DFT results

Task: estimate the r²SCAN result for a (001)-oriented surface of K₂Sc₁₂Ge₃P₂S₁₀ (C2/m).
Answer: surface formation energy 0.3 J m-2

Q: What does r²SCAN give for the (010) surface of InO(OH) (Pmn21)?
A: The surface formation energy is 0.9 J m-2.

Q: What does r2SCAN+rVV10 give for ordered Ga₀.₂₅Al₀.₇₅Sb (P-43m)?
A: The V/N is 29 Å³ per atom.

Q: What does r²SCAN give for a (101)-oriented surface of BaSiSe₃ (Pnma)?
A: The surface formation energy is 0.3 J m-2.

Task: estimate the r²SCAN result for MgNiGe₃O₈ (R-3m).
Answer: ΔEf -1.8 eV/atom

Task: estimate the a learned potential, on slabs that it relaxed and DFT didn't result for Na₄Pt₃Bi₂ (P-62m) (face: (0 0 1)).
Answer: average surface energy of the equilibrium crystal shape from slabs relaxed with a machine-learned potential rather than DFT 0.70 J m-2, area fraction of the dominant facet family in the Wulff shape (MLIP-relaxed slabs, no DFT relaxation) 31 %, flatness of the Wulff construction from slabs optimized with a machine-learned interatomic potential and not with DFT 1.14, elongation of the Wulff polyhedron based on surface slabs relaxed by a machine-learned force field instead of DFT 1, Wulff shape sphericity (MLIP-relaxed slabs, no DFT relaxation) 0.96 and area fraction of {001} facets in the Wulff shape (MLIP-relaxed slabs, no DFT relaxation) 12 %

Q: What does r²SCAN give for Gd₅Lu₃O₁₂ (R-3) (remark: the magnetic order is undecided)?
A: The maximum local moment m_max is 6.85 Bohr magnetons, the μ0M is 0.27 T and the min(E_non-FM) − EFM is -3 meV per magnetic atom.

Task: estimate the r²SCAN result for VReN₃ (Cmcm).
Answer: ΔEf -0.4 eV/atom

Q: What does r²SCAN give for Ca3BN3 (P4/mmm)?
A: The donor level depth EC − ED (hydrogenic model) is 28.6 meV, the hydrogenic donor radius is 15.8 Å and the static dielectric constant for point-charge screening is 15.7.

Task: estimate the the study of doping limits (r2SCAN+rVV10, against HSE06's band edges) result for MgAl₂MoTe₂S₄ (R3m).
Answer: p-type pinning level E_pin − E_VBM 0.95 eV and n-type doping limit (E_CBM − EF) -0.34 eV

Task: estimate the r2SCAN+rVV10 result for CsIn₂GaSb₂Te₂ (I-4m2).
Answer: V/N 36 Å³ per atom

Q: What does r2SCAN+rVV10 give for GaGeSb (P-3m1)?
A: The theoretical density is 5.49 g cm⁻³, the E_compound − E_competing phases is 83 meV/atom, the cohesive energy (E_coh) is 3.35 eV/atom and the DOS(EF) is 0.05 per eV per atom.

Q: What does HSE give for Na₂GeO₃ (Cmc2₁)?
A: The calculated band gap Eg is 4.9 eV.

Q: What does RPBE give for a (010)-oriented surface of Ni₈PdPt₃Ir₄O₃₂ (Pmm2) (slab: large)?
A: The RPBE adsorption energy of OH is 1.52 eV, the RPBE adsorption energy of OOH is 4.38 eV and the OH adsorption energy minus OOH adsorption energy using the RPBE functional is -2.87 eV.

Task: estimate the r²SCAN result for a (100)-oriented surface of Na₁₂Nb₄O₁₅(O₂) (P1) (remark: may be polar).
Answer: surface formation energy 0.7 J m-2

Q: What does r²SCAN give for KAg(CN)₂ (P-31c)?
A: The ΔEf is -0.1 eV/atom.
In the lab, it shows a formation enthalpy of -16.3 kJ/mol (298.15 K).

Task: estimate the r2SCAN+rVV10 result for Li₃Sb(OH)₆F₂ (R-3m).
Answer: ΔEf -1.7 eV/atom

Q: What does r²SCAN give for ZnBe₄S₅ (Cmc2₁)?
A: The theoretical density is 2.82 g cm⁻³, the E_compound − E_competing phases is 19 meV/atom and the cohesive energy (E_coh) is 4.29 eV/atom.

Q: What does r2SCAN+rVV10 give for SrCa₂Pb₄S₇ (C2/m)?
A: The ΔEf is -1.4 eV/atom.

Task: estimate the r²SCAN result for PoO2 (Pbca).
Answer: ΔEf -1.1 eV/atom
In experiments on PoO2 (Fm-3m), the formation enthalpy is -60 kcal/mol (298 K).

Q: What does r2SCAN+rVV10 give for Ba2La2O5 (P-3m1)?
A: The magnetic moment per atom is 0.0 μ_B/atom.

Task: estimate the the study of adsorption in HSE06+D4 (starting from r2SCAN+rVV10's structures) result for a (31-2)-oriented surface of SbSe₂ (C2/m).
Answer: energy of adsorption of CO from the D4-corrected HSE06 hybrid functional -0.24 eV

Task: estimate the r2SCAN+rVV10 result for a (001)-oriented surface of ordered InTe₀.₇₅Se₀.₂₅ (P2/c).
Answer: surface formation energy 0.4 J m-2

Task: estimate the r2SCAN+D4 result for RbCr₂Te₄ (R-3m).
Answer: theoretical density 5.81 g cm⁻³, E_compound − E_competing phases 58 meV/atom and DOS(EF) 0.31 per eV per atom

Q: What does r²SCAN give for SnGe3S6 (P21)?
A: The V/N is 26 Å³ per atom.

Task: estimate the r2SCAN+rVV10 result for RbLa₇Al₄Si₄As₂Te₂ (R-3m).
Answer: B0 64 GPa

Q: What does r²SCAN give for TaMoS₄ (Pbcm)?
A: The calculated band gap Eg is 0.0 eV.

Task: estimate the r²SCAN result for Pt₂AuSn₂Te₂ (P-3m1).
Answer: B0 52 GPa

Q: What does r²SCAN give for La₂Bi₉SnO₂Se₇ (Cm)?
A: The magnetic moment per atom is 0.0 μ_B/atom.

Q: What does r²SCAN give for BaAc₃Cu₂N₄ (Amm2)?
A: The theoretical density is 8.45 g cm⁻³, the E_compound − E_competing phases is 25 meV/atom, the cohesive energy (E_coh) is 4.85 eV/atom and the DOS(EF) is 0.19 per eV per atom.

Q: What does r²SCAN give for SrBON (P2₁/c)?
A: The B0 is 85 GPa.

Q: What does r2SCAN+rVV10 give for Pd₃PtAs₈ (P2₁/c)?
A: The shear modulus μ is 76 GPa and the E is 192 GPa.